Simulation summary

[r2SCAN+rVV10] β-Si3N4(10-10) after exchange of 0.8 N/nm² for Br at a Br:N ratio of 3:1, starting from the bare surface, 1.32 nm² surface cell (remark: a rebuilt layer, which a real surface needn't reach): valence band maximum of the slab's upper half relative to vacuum = -6.37 eV, LUMO level of the upper half of the slab relative to vacuum = -2.97 eV
[r2SCAN+rVV10] (10-10) surface of GaN, capped with one NH2 per top-layer Ga and one H per top-layer N, after uptake of 2.0 HF per nm², 0.99 nm² surface cell: valence band maximum of the slab's upper half relative to vacuum = -5.53 eV, LUMO level of the upper half of the slab relative to vacuum = -2.72 eV
[r2SCAN+rVV10] initially bare α-Al2O3(1-102), after replacing 12.3 O per nm² by S, 1.22 nm² cell (remark: a rebuilt layer, which a real surface needn't reach): valence band maximum of the slab's upper half relative to vacuum = -6.58 eV, LUMO level of the upper half of the slab relative to vacuum = -3.32 eV
[HSE06//r2SCAN+rVV10] HBr/GaAs(110) (6.7 molecules nm⁻² adsorbed on the clean surface), 1.35 nm² surface cell (remark: a rebuilt layer, which a real surface needn't reach; r2SCAN+rVV10 missed its lab check on level shifts): valence band maximum of the slab's upper half relative to vacuum = -4.99 eV, LUMO level of the upper half of the slab relative to vacuum = -2.95 eV
[HSE06//r2SCAN+rVV10] H-terminated Ge(110) (one H per top Ge atom) with 8.8 H per nm² replaced by Br, 1.36 nm² surface cell (remark: a rebuilt layer, which a real surface needn't reach; r2SCAN+rVV10 missed its lab check on level shifts): valence band maximum of the slab's upper half relative to vacuum = -6.08 eV, LUMO level of the upper half of the slab relative to vacuum = -4.83 eV
[r2SCAN+rVV10] H-passivated Si(110) slab, one H per top Si atom, with 9.6 H per square nanometre adsorbed on it, 1.25 nm² surface cell (remark: a rebuilt layer, which a real surface needn't reach; this method missed its lab check on level shifts): valence band maximum of the slab's upper half relative to vacuum = -4.93 eV